Computed values

The (101) face of Ca3SrZn2 (P4/mmm) (slab thickness = 14.3 Å) was studied in r2SCAN-L (remark: doubtful), where its density of electronic states g(E) within roughly 0.2 eV on either side of the Fermi level equals 1.028 states/eV per atom.
The (001) face of FeMn2 (C2/m) (slab thickness = 11.2 Å) was studied in SOGGA, where its electron work function equals 4.89 eV.
The (11-20) face of BaCdOPo (P63mc) (slab thickness = 4.5 Å) was studied in DFT-HSE06, where its EA equals 2.25 eV.
Within HISS, the (100) surface of Fe4ZnGa (C2/m) (3.5 Å film) is found to have a density of electronic states g(E) within roughly 0.2 eV on either side of the Fermi level of 0.353 states/eV per atom, a DOS spin polarization near EF of 8.61 % and a largest atomic spin magnetic moment of 3.052 Bohr magnetons.
Within DFT-r2SCAN, the (100) face of Mo5V (Cmmm) (slab thickness = 6.6 Å) is found to have a surface energy γ of 3.14 J m-2.
Within DFT-r2SCAN, Ge2Ni7Si (I4/mmm) is found to have a lattice parameter a of 3.625 Å, a unit-cell parameter c of 18.33 Å, a mass density of 8.056 g/cm^3, an average nearest-neighbour interatomic distance of 2.361 Å and a minimum nearest-neighbour distance of 2.342 Å.
Within DFT-HSE06, the (001) face of Y2Se3 (yttrium(III) selenide) (Fddd) (slab thickness = 12.1 Å) is found to have a surface energy γ of 0.47 J m-2.
Within HSE12s, the (0001) face of BLa2Pd6 (P-3m1) (slab thickness = 21.2 Å) is found to have a density of electronic states g(E) within roughly 0.2 eV on either side of the Fermi level of 0.301 states/eV per atom.
Within DFT (LDA), Se substituting for Ag (site 1 of 2) in Ag3PS4 (Pmn21) (1 in 12) is found to have a total magnetic moment per cell of 0.998 Bohr magnetons and a largest atomic spin magnetic moment of 0.231 Bohr magnetons.
Within SevenNet-0 (machine-learned potential), Ti9In2GaN3 (P-3m1) is found to have a K0 of 152 GPa.
Within DFT-r2SCAN, CoSi2Zr2 (C2/m) is found to have a formation enthalpy of -0.89 eV per atom.
Pd on the Ru site in GePRu2Sr (I4mm) (sublattice concentration 1/10) was studied in DFT-r2SCAN, where its substitution energy E_sub equals -0.25 eV.
BaHf2O6Pb (Fm-3m) was studied in DFT-r2SCAN (remark: doubtful), where its harmonic average of the effective mass of holes over crystal directions equals 1.621 m0.
Within MACE-MPA-0 (machine-learned potential), Mo on the W site in NbSe8TiW2 (P-6m2) (sublattice concentration 1/8) (remark: doubtful: it includes the strain energy of another functional's geometry) is found to have a substitution energy E_sub of -0.24 eV.
A neutral Ag-site vacancy in AgCu6Ir (P4/mmm) (32-atom cell, chemical potentials of the pure elements) was studied in DFT-r2SCAN, where its formation energy equals 1.39 eV.
The (11-20) face of Au2Ge2MgSr (P-3m1) (slab thickness = 8.9 Å) was studied in DFT (LDA) (remark: doubtful), where its density of electronic states g(E) within roughly 0.2 eV on either side of the Fermi level equals 0.523 states/eV per atom.
The (11-20) face of C2CuNZr4 (R-3m) (slab thickness = 4.9 Å) was studied in SOGGA (remark: doubtful: it includes the strain energy of another functional's geometry), where its surface energy γ equals 2.71 J m-2.
Within MACE-MPA-0 (machine-learned potential), Zr substituting for Ti (3-fold site) in Ti2Mo2S7Te (P3m1) (1 in 8) (remark: doubtful: it includes the strain energy of another functional's geometry) is found to have a substitution energy E_sub of 0.02 eV.
Within rVV10, Sb6Se2Te7 (Cm) is found to have a cell volume per atom of 32.8 Å³/atom.
Within DFT-HSE06, the (11-20) face of AgCu4Pt2 (R3m) (slab thickness = 6.7 Å) is found to have an electron work function of 4.39 eV.
Within r2SCAN+D3(BJ), AuZn5 (P21/m) is found to have a cell volume per atom of 14.5 Å³/atom.
Co3Fe (P-3m1) was studied in MEAM (force field) (remark: without LO-TO splitting), where its highest-frequency Γ mode without LO–TO splitting equals 284 cm⁻¹.
A neutral Pt vacancy (next to 4 Ag and 8 Pt) in Pt3Ag5 (P4/mmm) (32-atom cell) was studied in TM, where its density of electronic states g(E) within roughly 0.4 eV on either side of the Fermi level equals 0.681 states/eV per atom.
Within SOGGA, K on the La site in AgLaMg2 (F-43m) (sublattice concentration 1/8) is found to have a substitution energy E_sub of 2.10 eV.